Calculated properties

Calculations on PbAg2GeS4 (Aem2) with DFT (PBEsol) yield a DOS within ~0.4 eV of EF of 0.119 states/eV per atom.
With DFT-LDA, we obtain for a phosphorus-for-sulfur substitution (next to 1 Nb and 2 Zr) in hafnium zirconium niobium sulfide (HfZrNbS6) (Cm) (5.56% P substitution) a DOS within ~0.4 eV of EF of 0.272 states/eV per atom.